| crystal | space group | theory | result |
|---|---|---|---|
| potassium yttrium indium nitride KY4In2N3 | #166 | PBEsol, with faces that a learned potential relaxed and DFT didn't | E_form of a 5 nm particle from MLFF-relaxed slabs not re-relaxed in DFT -1.039 eV per atom |
| C2N2Se | Cmce | HSE06 hybrid DFT | computed band gap Eg 4.84 eV |
| Sc3RhS6 | F222 | r²SCAN+rVV10 | computed band gap Eg 1.13 eV |
| L-antimony(III) oxyfluoride | - | rev-vdW-DF2 | density 4.91 g/cm³ |